{"compound": "homogeneous gas reaction in which VCl4 and SiH2Cl2 swap ligands to yield VHCl3 and SiHCl3", "method": "ωB97X-D3(BJ)", "V-Cl distance (reacting bond in the first reactant) [Å]": 2.12, "V-Cl Mayer bond order (reacting bond in the first reactant)": 1.20, "Hirshfeld charge on the V in the first reactant [e]": 0.34, "Si-H distance (reacting bond in the second reactant) [Å]": 1.47, "Si-H Mayer bond order (reacting bond in the second reactant)": 0.94, "Hirshfeld charge on the Si in the second reactant [e]": 0.35}